- Zn2SSe (P3m1), (11-20) surface, 7.9 Å film: PBEsol+D3(BJ) conduction band minimum below the vacuum level 3.82 eV
- BaSeS3 (P21/m), (001) surface, 6.8 Å film: PBE0@PBE conduction band minimum below the vacuum level 2.99 eV
- 1T-HfSe2 (P-3m1), freestanding sheet, N = 2 layers: rev-vdW-DF2 conduction band minimum below the vacuum level 5.23 eV
- rhombohedral Sb2SeTe2 (R3m), freestanding sheet, 1L nanosheet: HSE (remark: doubtful) conduction band minimum below the vacuum level 4.50 eV
- (001)-oriented rock-salt BaS surface, 9.6 Å slab: GGA-PBE conduction band minimum below the vacuum level 2.02 eV; vs experimental value: BaS (cubic, Fm-3m): electron affinity = 0.84 eV (800 K)
- monoclinic zirconium titanium oxide (ZrTiO4) (C2/m), (100) face, 5.1 Å slab: GGA-PBEsol conduction band minimum below the vacuum level 3.64 eV
- (110)-oriented orthorhombic GeSiO4 surface (C2221), 5.0 Å slab: PBE0@PBE conduction band minimum below the vacuum level 3.17 eV
- HInO2 (Pmn21), (100) surface, 8.3 Å film: PBE0@PBE conduction band minimum below the vacuum level 4.04 eV
- InAlN2 (P3m1), (11-20) surface, 6.6 Å film: GGA-PBE conduction band minimum below the vacuum level 4.23 eV
- (0001)-oriented ilmenite-type LiTaO3 surface, 9.7 Å slab: GGA-PBEsol conduction band minimum below the vacuum level 2.33 eV
- (11-20)-oriented trigonal Si3GeSn2 surface (P3m1), H-passivated thin film, t = 6.2 Å: GGA-PBEsol conduction band minimum below the vacuum level 3.32 eV
- rutile SnO2 (P42/mnm), (001) surface, 4.8 Å film: HSE06@PBE conduction band minimum below the vacuum level 5.60 eV; vs experimental value: SnO2 (P42/mnm): electron affinity = 4.8 eV